Calculated properties

Crystal & Space group & System & Functional & Remark & Result \\
\hline
ScCdInO4 & R3m & -1% biaxial strain parallel to (11-20) & DFT (PBEsol) & doubtful & hole mass (harmonic mean over directions) 1.570 m_e \\
ZnCl2 & - & two-dimensional structure, under an in-plane biaxial strain of -1% & HSE06@PBE & - & electron affinity 2.89 eV \\
MoS2 & - & two-dimensional structure, uniaxially strained in-plane by +0.8%, normal to a shortest lattice vector & non-SCC DFTB+LJ (tight binding) & - & energy relative to the unstrained cell 0.845 meV/atom; uniaxial stress, positive in tension 1.081 N/m \\
Ge3S2Se & I4/mmm & - & TPSS & - & formation energy -0.24 eV per atom \\
ordered Al2Hf0.5Ti0.5O5 & Amm2 & -1.2% biaxial strain parallel to (001) & DFT (r2SCAN) & doubtful & electron effective mass 4.32 electron masses \\
BaPbHf2O6 & Pmm2 & - & DFT (PBEsol) & - & shear modulus (Hill average) 85.42 GPa; Young's modulus (Hill average) 217.7 GPa; Poisson's ratio (Hill average) 0.274; longitudinal speed of sound in a polycrystal 5.426 km/s; transverse speed of sound in a polycrystal 3.027 km/s \\
Nd2ZnTiO6 & P4/mmm & - & HSEsol & - & magnetic moment 0.60 μB per atom \\
TaWS4 & P-6m2 & - & rev-vdW-DF2 & - & volume 18.7 Å³ per atom \\